Calculated properties

Fe2Cu2Sr3As4 (P-3m1) / PBEsol+DMFT / largest lasting moment of a d shell in the paramagnet: 2.598 μB / largest instantaneous moment of a d shell: 2.799 μB
CoZr4 (Ibam) / N12 / density of states within about 0.2 eV of the Fermi level: 1.377 states/eV per atom